Within SevenNet-0 (machine-learned potential), Nb5CN4 in R-3m (at 20 GPa) is found to have a volume of 10.5 Å³ per atom. tetragonal HfO₆Pb₂Ti in P4/mmm, tetragonal was studied in PBEsol, where its calculated band gap equals 1.61 eV. rhombohedral C₂Cr₂N₃V₃ in R3m, rhombohedral was studied in PBEsol+DMFT, where its largest lasting moment of a d shell in the paramagnet equals 2.696 μB and its largest instantaneous moment of a d shell equals 2.967 μB. tetragonal Al₃Co₂Pt in P4/mmm, tetragonal was studied in SevenNet-l3i5 (machine-learned potential), where its lowest optical phonon at the zone centre (negative if imaginary) equals 73.03 cm⁻¹. orthorhombic CdKS₄SiTl in I222, orthorhombic was studied in TPSSh, where its calculated smallest direct gap equals 3.636 eV. Within r2SCAN+D3(BJ), trigonal LiNaNb₂S₄ in P-3m1, trigonal (remark: without LO-TO splitting) is found to have a top optical phonon of 443 cm⁻¹. Within PBEsol, orthorhombic HfMoV₄ in Cmmm, orthorhombic (keeping the TiV₄Mo lattice) is found to have an elastic Debye temperature of 382.4 K. Within PBEsol, CrB-type CuZr is found to have a density of states within about 0.2 eV of the Fermi level of 0.967 states/eV per atom, a mean Fermi velocity of 2.349 10⁵ m/s and an energy relative to the Cm structure of 5.84 meV/atom. Within PBEsol, orthorhombic CdMg₆SiZn₄ in Cmmm, orthorhombic is found to have a volume of 17.9 Å³ per atom. Within rev-vdW-DF2, ScICl in P1 (-0.75% biaxial strain in the (001) plane) is found to have an energy relative to the unstrained cell of 0.859 meV/atom and a mean in-plane stress, positive in tension of -0.539 GPa. monoclinic C₈H₁₈N₄O₆ in P2₁/c, monoclinic (under an applied pressure of 2 GPa) was studied in r2SCAN+D3(BJ) (remark: doubtful: the result may have an error that comes from the set-up or the analysis), where its mean electron mass equals 5.85 electron masses. tetragonal CoFe₂Zr₃ in P4/mmm, tetragonal was studied in SevenNet-l3i5 (machine-learned potential), where its lowest optical phonon at the zone centre (negative if imaginary) equals 67.50 cm⁻¹.